DFT results

According to DD-RSH-CAM with spin-orbit coupling, Mg3WN4 (space group Pmn21, orthorhombic) has a calculated energy band gap of 5.57 eV.
According to HSE06, Hf3PtN (space group Pnma) has a calculated energy band gap of 0.00 eV.
According to DD-RSH-CAM with spin-orbit coupling, Sr3Ga2As4 (space group C2/c, monoclinic) has a calculated energy band gap of 1.44 eV.
According to HSE06, CaFe2O4-type CaCo2O4 has a calculated energy band gap of 3.55 eV.